Computed values

Crystal  Case  Functional  Remark  ¹⁷O C_Q [MHz]
low-density a-InGaZnO4 (ρ = 5.53 g/cm³)  O atom (bonded to 3 In and 1 Zn at 1.93 to 2.47 Å), pristine structure from quench run 6  HSE06 on r2SCAN geometries  such values missed their lab check; a learned potential made the glass; the sign means little, as η is near 1  2.07